silicon carbide (space group P6_3mc), 6H polytype, in shear on (0001) along [1-100], other stresses relaxed by GGA-PBEsol => shear stress (true) at 1.4% applied shear strain 2.23 GPa, shear stress (true) at 3.5% applied shear strain 5.55 GPa, shear stress (true) at 7% applied shear strain 10.9 GPa, shear stress (true) at 10.5% applied shear strain 15.8 GPa, shear stress (true) at 14% applied shear strain 20.1 GPa, shear stress (true) at 17.5% applied shear strain 23.7 GPa
polar orthorhombic (Pca21) Hf0.5Zr0.5O2, (011) film at +1% biaxial strain, one quasi-random Hf16Zr16O64 cell, uniform polarization reversal through the tetragonal structure by r²SCAN+rVV10 => average volume per cation in the transition-state structure 34.02 Å³, computed band gap Eg (at the transition state) 4.91 eV
AlN(10-10) (clean surface), surface Al atom (bonded to 3 N, and to N of the adsorbate; level with the adsorbate-free surface's top heavy atom) beside reacted SiH3(NiPr2) (split into C6H16NSi (on Al and N) and H (on Al)), coverage 1.08 per nm² by PBEsol ΔSCF on r²SCAN+rVV10 geometries (remark: its lab check passed, but had no case like this; its calibration, in a metal, may not carry over; other products may be lower) => EB(Al 2p3/2) (adsorbate-free surface E_vac = 0, calibrated to one experimental line) 77.82 eV
monolayer NbOCl2 in the NbOI2 structure, at -2% strain along the metal-oxygen chain axis with the other axis held, relaxed from a polar start by r2SCAN meta-GGA (remark: not checked against measurements) => VBM relative to the vacuum level above -6.341 eV, CBM energy referenced to the top-surface vacuum level -5.317 eV
alpha-quartz SiO2 (space group P3221), Hf on Si's site next to Zr on Si's site, in its lowest form at each charge by r2SCAN meta-GGA (remark: the supercell may bias an open shell's anisotropy; depends on the cell's size; not checked against measurements) => dE_f/dε_∥ ((001) biaxial strain, tension positive, charge state +1, EF = E_VBM) -100 meV/%, strain sensitivity of the defect formation energy under [100] uniaxial tensile stress, signed minimum over orientations (q = +1, Fermi level at VBM) -77 meV/%, upper limit over orientations of the formation energy vs. tensile strain slope, uniaxial stress along [100], charge +1, Fermi energy at the valence band edge -2 meV/%
the aqueous cleavage of the Zn-O bond of Zn(OH)(H2O)2-OSn(OH)3 (a cluster model of an oxide of In, Ga, Zn or Sn, such as IGZO or ITO) by H3PO4, 3 further explicit waters, etchant at 1 mol/L, a path on which the metal first binds the new group by ωB97M-V/C-PCM//B3LYP-D4 (remark: this method missed its lab check; includes the metal's uptake of water; the metal may hold too few waters; forms with a further bridge, which can be much lower, were left out) => Gibbs free energy of association of the separated reactants into the reactant complex at 25 °C -138.5 kJ mol⁻¹, Gibbs energy with respect to the infinitely separated reactants of the intermediate with the bond intact and a new group other than water coordinated to the metal at 25 °C -144.8 kJ mol⁻¹, relative free energy of TS2 at 25 °C (Zn-O cleavage, separated reactants taken as zero) -124.2 kJ mol⁻¹, G_rel of the product complex (25 °C, reference: infinitely separated reactants) -141.9 kJ mol⁻¹
Mg3CdTe4 (space group P-43m), Pb on Cd's site, an ordered alloy by r²SCAN+rVV10 with HSE06 band edges (remark: spin-orbit coupling matters here, and is left out; the host's gap may be too narrow) => (+/0) thermodynamic transition level above the valence band edge 0.83 eV, (+/0) thermodynamic transition level below the conduction band edge 1.92 eV
vacuum-separated Hf0.5Zr0.5O2 (-111) slab containing 6 cation layers and constructed from the monoclinic structure (space group P21/c), Hf and Zr in alternate planes, bare, doped with 1 Ta for Hf and 1 N for O per 44 Å² cell, dopants in the second cation layer by PBEsol on r²SCAN+rVV10 geometries (remark: not checked against measurements) => E_sol relative to monoclinic TaON (taken up) and monoclinic HfO2 (given off) 0.300 eV per Ta, change in vacuum-level offset upon doping (face nearer the dopants minus far face) 0.09 eV
clean Ge(111)-2×2 with adatoms, neutral Sb atom on Ge's site, 1.66 nm² cell by r²SCAN+rVV10 => mean length of the Sb atom's bonds to the host (in an adatom's place) 2.84 Å, mean length of the Sb atom's bonds to the host (in the top atomic layer (a site that bears an adatom)) 2.74 Å, mean Sb–host bond length, layer 1, threefold site 2.63 Å, average antimony–host bond length (antimony in the third atomic layer) 2.66 Å, mean Sb-host bond distance (Sb in the 6th atomic layer) 2.63 Å
monoclinic hafnium dioxide, Ta_Hf-N_i complex, charge -3, spin 1/2, about C1 symmetry, nucleus: Hf with 7 O at 2.03 to 2.60 Å and 1 N at 2.23 Å, 3.42 Å from the atom with the most spin by DD-PBE0 on HSE06 geometries (remark: hardly checked against measurements for such a metal; the isotropic part lacks core polarization) => isotropic hyperfine coupling constant of ¹⁷⁷Hf 95.2 MHz, ¹⁷⁷Hf anisotropic hyperfine parameter b (A∥ = a + 2b) -0.92 MHz
amorphous multicomponent oxide with In, Ga and Zn cations in a mole ratio of 1:3:6, O atom (bonded to 1 In, 1 Ga and 2 Zn; 3.19 Å from the defect) at interstitial H (charge -1; as H on metal; nearest metals Zn at 1.7 Å, Zn at 1.8 Å, Zn at 1.9 Å, Zn at 2.4 Å and Ga at 3.1 Å) by HSE06 on r²SCAN geometries (remark: such values missed their lab check; a learned potential made the glass; usually not the lowest form at this charge; includes a lasting rearrangement of the glass) => electric quadrupole coupling constant C_Q of the O-17 nucleus 2.18 MHz
reaction 1/2 [Cu(Me-amd)]2(g) + 2 [AlH(CH3)2]2(g) → CuAl(s) + Al(Me-amd)(CH3)2(g) + 2 Al(CH3)3(g) + 2 H2(g), Me-amd: N,N'-dimethylacetamidinate by ωB97M-V with measured sublimation enthalpies and rev-vdW-DF2's formation energy of the solid (remark: this method missed its lab check) => ΔH_rxn(298 K) -1.23 eV
otherwise clean Ge(001)-(2×1) surface, reaction SnH3* → SnH2* + H* (decomposition of an adsorbed fragment; the group's H moves to a surface Ge atom that is bonded to its site, and its Sn atom bonds to a surface Ge atom that is bonded to its site) at neighbouring atoms of two dimers in one row (Ge-SnH3 and Ge-H), 2.56 nm² cell by r²SCAN+rVV10 => zero-point correction to the activation barrier -0.02 eV
amorphous multicomponent oxide with In, Ga and Zn cations in a mole ratio of 2:3:1, Ga atom (with a share of the trapped electrons; neighbours O at 1.87, 1.89 and 1.91 Å; nearest metal In at 2.62 Å; 1.72 Å from the defect) at an O vacancy holding one H (charge -1; as H on metal; the missing O was bonded to 1 In and 2 Ga; nearest metals Ga at 1.7 Å, In at 1.8 Å, Ga at 2.1 Å, Ga at 3.0 Å and Ga at 3.5 Å) by r²SCAN ΔSCF (remark: not checked against measurements; a learned potential made the glass; the structure isn't a minimum in HSE06; metals trap two of the electrons, and in HSE06 such forms are almost never as stable as charge +1; includes a lasting rearrangement of the glass; without the cell's charged background, about 0.2 eV higher per unit of positive charge) => Ga 2p chemical shift in binding energy, referenced to the average of all Ga sites in the defect-free film -0.45 eV
amorphous multicomponent oxide with In, Ga and Zn cations in a mole ratio of 10:1:1, In atom (bonded to 5 O; 3.16 Å from the defect) at an O vacancy holding one H (charge -1; as H on metal; the missing O was bonded to 4 In; nearest metals In at 2.0 Å, In at 2.5 Å, In at 2.5 Å, Ga at 2.7 Å and In at 3.2 Å) by LAK on r²SCAN geometries (remark: such values missed their lab check, which had only other elements; a learned potential made the glass; it may ionize in a larger cell; metals trap two of the electrons, and in HSE06 such forms are almost never as stable as charge +1; includes a lasting rearrangement of the glass) => ¹¹⁵In quadrupolar coupling constant C_Q 318 MHz
Si dangling bond (backed by two Si and one O) with added F near the interface of Al-doped HfO2/SiO2 on Si(001), 0.6 Å into the Si from interface 1, the upper (001) face of Si against SiO2 by HISS (remark: one site in one model; the site was built around H, so may be tight; a lower structure may be missing; not checked against measurements) => energy released on binding a free F atom, with the defect in charge state 0 both before and after 6.28 eV, E_bind (isolated F atom reference, EF = E_VBM(Si), > 0 if bound) 5.86 eV, binding energy referenced to a single F atom in vacuum (Fermi level midway between the Si VBM and CBM, positive for exothermic binding) 6.28 eV, energy gained on binding a free fluorine atom when the Fermi level lies at the conduction band minimum of silicon 6.28 eV